Crystal  Case  Method  Remark  Harmonic wavenumber (intensity-weighted mean) [cm-1]
SiO2(101) (α-cristobalite, 4.9 single silanols/nm²)  band of the bend of OH bonded to Si (mixed with the motion of the slab's own bonds; the lower in wavenumber of 2 such; 2 modes per cell) at the reacting site after the step O-SiMe3* + ZrCl4 → O-ZrCl3* + SiMe3Cl (earlier: SiMe3(NMe2) binds at O-H and loses NMe2 as HNMe2), slab model with a cell area of 1.6 nm²  DFT (PBEsol)  such values missed their lab check in r2SCAN+rVV10; the product may have lower forms; less sure, as it couples to atoms that were held  847